Calculated properties

| compound | space group | system | theory | RPA-corrected E_f(V_Se) [eV] |
|---|---|---|---|---|
| Ca2TeSe | R-3m | neutral Se vacancy | r2SCAN+rVV10 with the RPA's correction | 5.21 |